1. AgInPt6 in P4/mmm, No. 123, nickel at the silver position, 1 in every 4 substituted: HSE06 hybrid DFT ΔE_sub 0.01 eV
2. rhombohedral CuLaO3, lutetium at the lanthanum position, 1 in every 8 substituted: HSE06 hybrid DFT (remark: doubtful: it includes the strain energy of another functional's geometry) ΔE_sub 0.67 eV
3. beta-P2Zn in P21/c, No. 14, bismuth at the zinc position (site 1 of 2), 1 in every 16 substituted: SevenNet-0 (machine-learned potential) ΔE_sub 1.65 eV
4. HfP2S6 in Fdd2, No. 43, tellurium at the phosphorus position, 1 in every 8 substituted: SevenNet-0 (machine-learned potential) (remark: doubtful: it relaxed to a cell whose proportions differ from the given one's by over 8%) ΔE_sub 1.66 eV
5. BaLu2O4 in I41/amd, No. 141, phosphorus at the oxygen position, 1 in every 16 substituted: HSE06 hybrid DFT ΔE_sub 6.07 eV
6. Ag3BiSe4 in I-42m, No. 121, mercury at the silver position (site 1 of 2), 1 in every 12 substituted: optPBE-vdW (remark: doubtful: it includes the strain energy of another functional's geometry) ΔE_sub -0.22 eV
7. Hf4ZrCu in P4/mmm, Sc substituting for Zr, 1 in 4: PET-OMat-S (machine-learned potential) ΔE_sub 0.08 eV
8. thortveitite-type Ge2In2O7, silver at the indium position, 1 in every 6 substituted: r2SCAN+D3(BJ) ΔE_sub 5.94 eV
9. CrNb2Sb5Ti8 in C2, No. 5, bismuth at the antimony position (next to 2 Nb and 8 Ti), 1 in every 10 substituted: r2SCAN meta-GGA ΔE_sub 1.06 eV
10. CrB-type SiY in Cmcm, No. 63, indium at the silicon position, 1 in every 16 substituted: DFT (PBEsol) ΔE_sub 1.13 eV
11. I2Zr, bromine at the iodine position (site 1 of 2) in a sheet, 1 in every 24 substituted: r2SCAN+D3(BJ)-ATM ΔE_sub -0.54 eV
12. In in I4/mmm, Au substituting for In, 1 in 32: rev-vdW-DF2 (remark: doubtful: it includes the strain energy of another functional's geometry) ΔE_sub -0.02 eV
13. FeGa3 in P42/mnm, Hf substituting for Ga (2-fold site), 1 in 24: MS-PBEl (remark: doubtful: it includes the strain energy of another functional's geometry) ΔE_sub 0.56 eV
14. CrRh3 in P-6m2, Ni substituting for Rh (next to 3 Cr and 9 Rh), 1 in 27: HSE06 hybrid DFT ΔE_sub 0.68 eV
15. Cr3Si-type PtTi3, gold at the titanium position, 1 in every 24 substituted: r2SCAN meta-GGA ΔE_sub -0.21 eV
16. chalcopyrite As2GeMg, tantalum at the germanium position, 1 in every 8 substituted: r2SCAN meta-GGA ΔE_sub 0.68 eV
17. Au2Ga2Sn in P63/mmc, No. 194, silicon at the gallium position, 1 in every 12 substituted: r2SCAN+SOC (remark: doubtful: it includes the strain energy of another functional's geometry) ΔE_sub 0.73 eV
18. AlB2-type B2Sc, nitrogen at the boron position, 1 in every 16 substituted: HSE06 hybrid DFT ΔE_sub 1.00 eV
19. C6Cd2N6Os in P-31m, No. 162, oxygen at the nitrogen position, 1 in every 18 substituted: HSE06 hybrid DFT (remark: doubtful: it includes the strain energy of another functional's geometry) ΔE_sub 0.15 eV
20. Co3Si7 in Im-3m, Ge substituting for Si (4-fold site), 1 in 28: vdW-DF-cx (remark: doubtful: it includes the strain energy of another functional's geometry) ΔE_sub 0.33 eV
21. ordered In0.5Ga0.5AlO3 in R3m, No. 160, zinc at the indium position, 1 in every 4 substituted: r2SCAN+rVV10 ΔE_sub 2.34 eV
22. Ir2Ni5Ga in Fmmm, Zn substituting for Ga, 1 in 4: DFT (PBEsol) ΔE_sub 0.58 eV
23. S7Se3Sn4Zr in P3m1, No. 156, arsenic at the selenium position (site 1 of 3), 1 in every 9 substituted: r2SCAN meta-GGA (remark: doubtful: it includes the strain energy of another functional's geometry) ΔE_sub 1.82 eV
24. GeNaO5Sb in C2/c, No. 15, sulfur at the oxygen position (site 2 of 3), 1 in every 20 substituted: HSE06 hybrid DFT ΔE_sub 3.05 eV
25. Cd6SeTe5 in P1, Br substituting for Se, 1 in 4: vdW-DF (remark: doubtful: it includes the strain energy of another functional's geometry) ΔE_sub 0.25 eV
26. BaMgGa in P4/nmm, Cd substituting for Ga, 1 in 8: r2SCAN meta-GGA ΔE_sub 0.30 eV
27. ordered Mg3Ga0.5Al0.5 in P4/mmm, No. 123, lead at the aluminum position, 1 in every 4 substituted: r2SCAN+SOC ΔE_sub -0.41 eV
28. As4In2SnZn in I-42m, No. 121, germanium at the arsenic position, 1 in every 16 substituted: r2SCAN meta-GGA ΔE_sub 1.29 eV
29. Mo5N8V3 in P-3m1, No. 164, boron at the nitrogen position (next to 3 Mo and 3 V), 1 in every 16 substituted: DFT (PBEsol) ΔE_sub 1.62 eV
30. Br2Cl2Hf in P2/c, No. 13, sulfur at the bromine position, 1 in every 12 substituted: r2SCAN+D3(BJ) ΔE_sub 2.39 eV
31. ordered Hg0.5Zn0.5S0.75Te0.25 in Pm, No. 6, antimony at the tellurium position (next to 3 Hg and 1 Zn), 1 in every 4 substituted: DFT-LDA (remark: doubtful: it includes the strain energy of another functional's geometry) ΔE_sub 0.71 eV
32. AlGeO5Y in Pbam, No. 55, cadmium at the aluminum position, 1 in every 4 substituted: DFT (PBEsol) ΔE_sub 8.00 eV